First-principles data

PBEsol predicts that TiNiPtAl in F-43m has a volume of 13.7 Å^3/atom.

SevenNet-0 (machine-learned potential) predicts that rhombohedral Mg3VNi4 in R-3m has a volume of 13.4 Å^3/atom.

PBEsol gives tetragonal LaIrInGa4 in P4/mmm a volume of 19.8 Å^3/atom.

PBEsol gives tetragonal Ge3ZrO8 in P-42m a volume of 10.0 Å^3/atom.